DFT results

monoclinic ordered Ta0.5Nb0.5Ge2 in C2/m, monoclinic, neutral germanium monovacancy (next to 5 Ge, 3 Nb and 2 Ta), 48-atom cell, from the pure elements by DFT-r2SCAN → formation energy 2.55 eV
Rh2AgZn3 in Cmmm, neutral Ag-on-Zn antisite (14-fold site), 24-atom cell, from the pure elements by DFT-HSE06 (remark: doubtful: it includes the strain energy of another functional's geometry) → formation energy 1.56 eV
Sc2Cu2Bi in P4/mbm, neutral Cu vacancy, 30-atom cell, from the pure elements by DFT-HSE06 (remark: doubtful: it includes the strain energy of another functional's geometry) → formation energy 0.73 eV
tetragonal CaFeNiSi2 in I-4m2, tetragonal, neutral silicon monovacancy, 45-atom cell, from the pure elements by DFT-HSE06 (remark: doubtful: it includes the strain energy of another functional's geometry) → formation energy -3.02 eV
cubic Sc6Al2CO in Fm-3m, cubic, neutral aluminum interstitial, 30-atom cell, from the pure elements by vdW-DF3-opt1 (remark: doubtful: it includes the strain energy of another functional's geometry) → formation energy 3.18 eV
tetragonal YAlN2 in P-4m2, tetragonal, neutral antisite aluminum on the yttrium sublattice, 32-atom cell, from the pure elements by DFT-PBEsol → formation energy 0.03 eV
hexagonal Cu3Ge in P6_3/mmc, hexagonal, neutral antisite copper on the germanium sublattice, 24-atom cell, Cu-rich by DFT-PBEsol → formation energy -0.03 eV
tetragonal MgPt4PdSb in P4/mmm, tetragonal, neutral antisite antimony on the palladium sublattice, 28-atom cell, from the pure elements by DFT-r2SCAN (remark: doubtful) → formation energy 0.48 eV
cubic Yb2RuH6 in Fm-3m, cubic, neutral ytterbium monovacancy, 36-atom cell, from the pure elements by PET-OMat-S+D3(BJ) (machine-learned potential) → formation energy 1.23 eV
TaPt9Ga2 in P4/mmm, neutral N interstitial, 24-atom cell, from the pure elements by DFT-r2SCAN → formation energy 3.58 eV
Zn4HfSnO8 in P2/m, neutral O interstitial, 28-atom cell, from the pure elements by DFT-PBEsol → formation energy 1.22 eV
tetragonal InSn3Se4 in P4/mmm, tetragonal, neutral selenium monovacancy (next to 4 In and 2 Sn), 32-atom cell, from the pure elements by DFT-PBEsol → formation energy 1.61 eV
cubic V3Ru in Fm-3m, cubic, neutral vanadium monovacancy (next to 8 V), 32-atom cell, Ru-rich by r2SCAN+SOC → formation energy 1.98 eV
tetragonal W2RhAl5 in P4/mmm, tetragonal, neutral aluminum monovacancy (next to 8 Al and 4 W), 32-atom cell, from the pure elements by PET-OMAD-S (machine-learned potential) → formation energy 1.98 eV
Ag2HfCl6, neutral silver monovacancy in a sheet, 36-atom cell, from the pure elements by BEEF-vdW (remark: doubtful: it includes the strain energy of another functional's geometry) → formation energy 0.97 eV
Sn2GeSi9 in P3m1, neutral Si vacancy (site 3 of 9), 48-atom cell, from the pure elements by mBEEF (remark: doubtful: it includes the strain energy of another functional's geometry) → formation energy 2.62 eV
tetragonal UOTe in P4/nmm, tetragonal, neutral uranium monovacancy, 24-atom cell, from the pure elements by SevenNet-l3i5 (machine-learned potential) → formation energy 3.04 eV
rhombohedral MgZn6Te7 in R3m, rhombohedral, neutral zinc monovacancy (site 5 of 6), 42-atom cell, from the pure elements by DFT-PBEsol → formation energy 2.25 eV
monoclinic NbW3S3Se5 in Pm, monoclinic, neutral sulfur monovacancy (site 3 of 3), 24-atom cell, from the pure elements by rVV10 → formation energy 3.52 eV
tetragonal Pd3Al in P4/mbm, tetragonal, neutral palladium monovacancy (13-fold site), 32-atom cell, Pd-rich by optB88-vdW (remark: doubtful: it includes the strain energy of another functional's geometry) → formation energy 1.26 eV
trigonal TaNb6MoC4 in P3m1, trigonal, neutral molybdenum monovacancy, 48-atom cell, from the pure elements by SevenNet-l3i5 (machine-learned potential) → formation energy 3.08 eV
tetragonal BaAl2Si2 in I4/mmm, tetragonal, neutral aluminum monovacancy, 25-atom cell, from the pure elements by OFR2 (remark: doubtful: it includes the strain energy of another functional's geometry) → formation energy 1.22 eV
monoclinic TiHf5C5N in P2/m, monoclinic, neutral nitrogen interstitial, 24-atom cell, from the pure elements by MACE-MPA-0 (machine-learned potential) (remark: doubtful) → formation energy 2.00 eV
tetragonal NbRh2Al in P4/mmm, tetragonal, neutral aluminum monovacancy, 32-atom cell, from the pure elements by DFT-r2SCAN → formation energy 3.86 eV